With r²SCAN+U, we obtain for NbV₃O₂₀P₄ (P4, No. 75) a magnetization M of 0.0 μB/atom. With r2SCAN, we obtain for La₃Sr₈BaO₁₂ (P4/mmm, No. 123) a magnetization M of 0.0 μB/atom. Calculations on beryllium iodide (BeI₂) (Ibam, No. 72) with HSE06+D3 yield a magnetization M of 0.0 μB/atom. Calculations on GaGeSe (P3m1, No. 156) with r²SCAN+D4 yield a magnetization M of 0.0 μB/atom. With r2SCAN, we obtain for Zr₂Sc (Immm, No. 71) a magnetization M of 0.0 μB/atom. Calculations on AlPd₆Ca₂ (Fm3̄m, No. 225) with r2SCAN yield a magnetization M of 0.0 μB/atom. With r²SCAN+rVV10, we obtain for NaLiMgTe2 (P3m1) a magnetization M of 0.0 μB/atom. Calculations on Ba2TaO4 (P4/mmm) with r2SCAN yield a magnetization M of 0.0 μB/atom. Calculations on AlMgLiO₃ (Imm2, No. 44) with r2SCAN yield a magnetization M of 0.0 μB/atom. With r²SCAN+rVV10, we obtain for copper(II) thiocyanate (Cu(SCN)₂) (P1̄, No. 2) a magnetization M of 0.0 μB/atom. Calculations on Al₂Co₃Mn (P4/mmm, No. 123) with r2SCAN yield a magnetization M of 0.0 μB/atom. With r2SCAN, we obtain for Pd₅Te₂ (C2/m, No. 12) a magnetization M of 0.0 μB/atom. Calculations on schafarzikite-type zinc antimonite with HSE06 yield a magnetization M of 0.0 μB/atom. With r2SCAN, we obtain for CuB₄As₃S₂ (I4̄m2, No. 119) a magnetization M of 0.0 μB/atom. Calculations on In₂Ba₆NaO₆ (I4/mmm, No. 139) with r2SCAN yield a magnetization M of 0.0 μB/atom. With r2SCAN, we obtain for magnesium acetylide (MgC₂) (P6̄m2, No. 187) a magnetization M of 0.0 μB/atom. With r2SCAN, we obtain for NbLiTe₂ (P6₃/mmc, No. 194) a magnetization M of 0.0 μB/atom. With r²SCAN+rVV10, we obtain for copper chromium disulfide (CuCrS₂) (P6₃mc, No. 186) a magnetization M of 0.0 μB/atom. Calculations on tetragonal pentamolybdenum trisilicide with r2SCAN yield a magnetization M of 0.0 μB/atom. With r2SCAN, we obtain for TlNaS (Pnma, No. 62) a magnetization M of 0.0 μB/atom. Calculations on VPt₂O₆ (I4/m, No. 87) with r²SCAN+U (remark: the magnetic order is undecided) yield a magnetization M of 0.0 μB/atom. With vdW-DF-cx, we obtain for NbIn₂S₂ (P6₃/mmc, No. 194) a magnetization M of 0.0 μB/atom. With rev-vdW-DF2, we obtain for CaSrSbBr (R3m, No. 160) a magnetization M of 0.0 μB/atom. Calculations on Zn7NiO8 (R3m) with r²SCAN+U yield a magnetization M of 0.0 μB/atom.